Simulation summary

Within r²SCAN, oxygen vacancy near the a-Al2O3/a-InGaZnO4 interface (5.1 Å into the amorphous Al2O3 from interface 1) (remark: one site in one model; one charge is only metastable; a nearby site is lower; a lower state of another sort isn't counted; a lower structure may be missing; the same calculation in HSE06 missed its lab check) is found to have a transition level above valence band of amorphous InGaZnO4 (+2/+1) of 2.64 eV and a transition level above valence band of amorphous InGaZnO4 (+2/0) of 2.57 eV.